Simulation summary

| Compound | Symmetry | Theory | Result |
|---|---|---|---|
| ordered CaHg0.5Cd0.5Se2 | No. 121 | r2SCAN+rVV10 | lattice contribution to the thermal conductivity at room temperature, maximized over direction (Boltzmann equation, r2SCAN functional) 0.97 W/m-K |
| Ag2ZnSiTe4 | I-4 | r2SCAN | lattice contribution to the thermal conductivity at room temperature, maximized over direction (Boltzmann equation, r2SCAN functional) 1.28 W/m-K; fraction of bulk lattice thermal conductivity retained at a grain size of 50 nm at room temperature (r2SCAN) 51.8 % |